DFT results

compound & symmetry & theory & calculated min. direct gap (incl. SOC) [eV] \\
\hline
tetragonal Ag$_4$TiTe$_4$ & I$\bar{4}$2m & r2SCAN+rVV10 & 1.23 \\
monoclinic KAuAsS$_3$ & C2/m & r2SCAN+rVV10 & 1.41 \\